tetragonal CuAl2 in I4/mcm, no. 140, He trapped at a vacancy of Al, He next to 9 Al and 4 Cu, including the vacancy's formation, He taken from He gas, removed Al referred to the pure element by r2SCAN+rVV10 on rescaled r2SCAN geometries (remark: not checked against measurements) => solution energy without ZPE correction 2.30 eV, impurity solution energy after r2SCAN zero-point correction 2.36 eV
gallium-doped wurtzite Al0.75Sc0.25N (16.7% of cation sites), 0 GPa, one Al28Sc12Ga8N48 quasirandom supercell, spatially uniform +P to −P switching through P6_3/mmc by r2SCAN+rVV10 => V/N_cation at the transition state 21.62 Å³, transition-state c/a ratio 1.275, calculated energy band gap (at the transition state) 2.3 eV
tetragonal IrO2 in P42/mnm, no. 136, Ir vacancy hopping, matrix self-diffusion by r²SCAN => relaxation volume Ω_rel of the lowest-energy state -3.7 Å³, saddle-point relaxation volume 4.0 Å³
perovskite SrTiO3 with 1 Y for Ti and 1 Ta for Ti in 4 formula units, lowest arrangement found, stress-free, space group P1, pseudocubic axes a ≤ b ≤ c by PBEsol on r2SCAN+rVV10 geometries (remark: this method missed its lab check) => ion-clamped dielectric constant in the a direction 5.06, ε∞ along b 4.91, optical permittivity ε∞ along c 4.92